DFT results

Calculations on W3VS5Se3 (P3m1) with PBE+D3(BJ) yield an E_f of -0.83 eV atom⁻¹.
With DFT (r2SCAN), we obtain for TiHfSe4 (Imma) an E_f of -1.41 eV atom⁻¹.
Calculations on the aluminum germanide Al₃Ge₂ (P4/mbm, tetragonal) with DFT-PBE yield an E_f of 0.16 eV atom⁻¹.
With DFT-PBEsol, we obtain for SiGeO₄ (F-43m, cubic) an E_f of -2.22 eV atom⁻¹.
With DFT (r2SCAN), we obtain for the tantalum vanadium molybdenum carbide Ta₂VMoC₂ (P3m1, trigonal) an E_f of -0.53 eV atom⁻¹.
With PBEsol+D3(BJ), we obtain for the indium gallium oxide In₃GaO₆ (R32, rhombohedral) (ordered R32 structure with 38% unlike-atom pairs) (remark: doubtful: it includes the strain energy of another functional's geometry) an E_f of -1.73 eV atom⁻¹.
Calculations on the iridium cobalt silicide IrCoSi₄ (P4/mmm, tetragonal) with DFT (r2SCAN) yield an E_f of -0.46 eV atom⁻¹.
With DFT-PBE, we obtain for the iron tantalum sulfide FeTaS₄ (Cmmm, orthorhombic) an E_f of -0.58 eV atom⁻¹.